When a surface O atom (bonded to 3 Hf, and to B of the adsorbate; 1.0 Å below the adsorbate-free surface's top heavy atom) beside intact adsorbed BF3 on hydroxylated m-HfO2(-111) slab with 2.3 singly coordinated and 2.3 bridge-bonded OH groups per nm² of surface (coverage 0.76 per nm²) is calculated with r2SCAN+rVV10, the d_min(O–Hf) is 2.11 angstrom, the maximum bond distance r_max(O–Hf) is 2.45 angstrom and the bond length between surface O and adsorbate B is 1.45 angstrom.